Calculated properties

Within r²SCAN+rVV10, ferroelectric orthorhombic (Pca2_1) Hf0.5Zr0.5O2(001) sandwiched between RuAl(110) electrodes under short-circuit conditions (8 cation planes thick, ordered alloy, CsCl-type RuAl strained to fit the film, abrupt single-domain model, polarization counted from cubic fluorite, with 1 O added for each outermost cation at its top interface, polarized toward the top interface, planes counted from the interface that the polarization points away from) (remark: not checked against measurements) is found to have an out-of-plane polar cation-anion offset in cation plane 2 of 0.27 Å, an out-of-plane polar cation-anion offset in cation plane 3 of 0.28 Å, an out-of-plane polar cation-anion offset in cation plane 4 of 0.29 Å, an out-of-plane polar cation-anion offset in cation plane 5 of 0.29 Å, an out-of-plane polar cation-anion offset in cation plane 6 of 0.28 Å and an out-of-plane polar cation-anion offset in cation plane 7 of 0.29 Å.
A Si self-interstitial complexed with a substitutional B impurity in diamond cubic Si [Fd-3m] (net spin moment: 1 μB for charge 0, 0 μB for charge -1) was studied in HISS (remark: one charge is never the lowest (negative U); such barriers missed their lab check, and real ones can be far lower), where its classical capture barrier from the configuration-coordinate curves (electron capture at charge 0) equals 0.02 eV, its Marcus capture barrier (electron capture at charge 0) equals 0.01 eV and its Marcus capture barrier (hole capture at charge -1) equals 0.47 eV.
Within DFT-r2SCAN, an O vacancy near the interface of ZrO2/SiO2 on Si(001) (1.0 Å into the amorphous ZrO2 from interface 3, the second interface of SiO2 with ZrO2, at a site bonded to 1 Si + 2 Zr) (remark: one site in one model; shallow levels aren't counted) is found to have a stable charge across the gap of Si of 0.00 e.
Substitutional Ti on the Zn site in cubic zinc telluride ZnTe [F-43m] (ground-state configuration in each charge state) was studied in DFT-HSE06 (remark: not checked against measurements), where its transition level above the valence band top at a hydrostatic volume change of -1.5% (+1/0) equals 0.640 eV, its transition level above the valence band top at a hydrostatic volume change of +1.5% (+1/0) equals 0.652 eV, its transition level above the valence band top at -2% biaxial strain in the (001) plane in the most favourable orientation (+1/0) equals 0.604 eV, its transition level above the valence band top at +2% biaxial strain in the (001) plane in the most favourable orientation (+1/0) equals 0.572 eV, its transition level above the valence band top at -1% strain under uniaxial stress along [110] in the most favourable orientation (+1/0) equals 0.602 eV and its transition level above the valence band top at +1% strain under uniaxial stress along [110] in the most favourable orientation (+1/0) equals 0.627 eV.
adsorbed CH3OH on Rh(111) with preadsorbed F at 9.9 atoms/nm² (A = 1.01 nm²) was studied in RPBE//rev-vdW-DF2 (remark: the same calculation in rev-vdW-DF2 missed its lab check on clean surfaces), where its adsorption energy (negative if bound) equals -0.77 eV and its change in adsorption energy from the clean surface (positive if weaker) equals -0.74 eV.
Within PBEsol on r²SCAN+rVV10 geometries, a short-circuited Ta(001)/Hf0.5Zr0.5O2(001)/Ta(001) capacitor with the film in the ferroelectric Pca2_1 phase (single-domain ordered-alloy slab with 8 cation planes, bcc tantalum strained to fit it, atomically abrupt interfaces, polarization measured from the cubic fluorite structure) (remark: the same calculation in r2SCAN+rVV10 missed its lab check; includes any change in the interface's bonding) is found to have a change in the electron barrier on polarization switching (pointing away from the electrode minus toward it) of 0.27 eV.
Within PBEsol on r²SCAN geometries, Hf migration by the vacancy mechanism in Ti2AlC [P63/mmc] (on Al's site, paired with a vacancy of Al) (remark: the same calculation in r2SCAN missed its lab check; an upper bound; diffusion in real samples may be far faster) is found to have an activation energy of diffusion with equilibrium vacancies (against bulk Al) of 3.99 eV.
CH3CH(CH3)CH3 adsorbed on the (10-11) facet of Ni2Al3 with Al as the terminating layer was studied in rev-vdW-DF2, where its zero-point energy change on adsorption equals -0.01 eV, its net Bader charge on the adsorbate equals -0.09 e, its work function change on adsorption (one adsorbate per 1.21 nm²) equals -0.23 eV and its highest harmonic wavenumber of the adsorbate equals 2997 cm-1.